Calculated properties

the gas-phase ligand exchange Ir(EtCp)(cod) + Al(CH3)3 → Ir(CH3)(cod) + Al(EtCp)(CH3)2, cod: 1,5-cyclooctadiene by ωB97X-D3(BJ) -> change in entropy from reactants to products at 298 K and 1 bar 25.3 J/(mol K), vibrational zero-point term in Δ_rH -0.6 kJ/mol
gas-phase ligand-exchange reaction Ta(CH₃)₃Cl₂ + Si₂H₆ → TaH(CH₃)₃Cl + SiH₃SiH₂Cl by ωB97X-D3(BJ) -> change in entropy from reactants to products at 298 K and 1 bar 22.6 J/(mol K), vibrational zero-point term in Δ_rH 1.1 kJ/mol
gas-phase abstraction Cu(iPr-amd) + OH → Cu(CH3CH(CH3)NC(CH2)NCH(CH3)CH3) + H2O, iPr-amd: N,N'-diisopropylacetamidinate by ωB97X-D3(BJ) -> change in entropy from reactants to products at 298 K and 1 bar -0.1 J/(mol K), vibrational zero-point term in Δ_rH -2.8 kJ/mol
gas-phase reaction H2O + cyclo[NHSiH2NHSiH2] → NH2SiH2NHSiH2OH, second reactant: a molecular model of a silazane ring of two Si; surface modeled: silicon nitride by ωB97X-D3(BJ) (remark: a structure keeps a stray imaginary mode) -> change in entropy from reactants to products at 298 K and 1 bar -125.9 J/(mol K), vibrational zero-point term in Δ_rH 13.0 kJ/mol
the gas-phase ligand exchange BCl3 + AlH(CH3)2 → BHCl2 + Al(CH3)2Cl by ωB97X-D3(BJ) -> change in entropy from reactants to products at 298 K and 1 bar 10.4 J/(mol K), vibrational zero-point term in Δ_rH 7.1 kJ/mol
the gas-phase reaction SiCl3(CH2CH2CH3) + Si(NH2)(OSiH3)3 → SiCl2(NH2)(CH2CH2CH3) + SiCl(OSiH3)3, second reactant: a molecular model of an amino group on oxide; surface modeled: silicon oxynitride by ωB97X-D3(BJ) -> change in entropy from reactants to products at 298 K and 1 bar 15.4 J/(mol K), vibrational zero-point term in Δ_rH -0.7 kJ/mol
gas-phase reaction AlCl₃ + N₂H₄ → Al(NH₂NH)Cl₂ + HCl by ωB97X-D3(BJ) -> change in entropy from reactants to products at 298 K and 1 bar -8.5 J/(mol K), vibrational zero-point term in Δ_rH -12.0 kJ/mol
gas-phase ligand-exchange reaction ZrCl₄ + SiH(CH₃)₃ → ZrHCl₃ + SiCl(CH₃)₃ by ωB97X-D3(BJ) -> change in entropy from reactants to products at 298 K and 1 bar 12.8 J/(mol K), vibrational zero-point term in Δ_rH -4.2 kJ/mol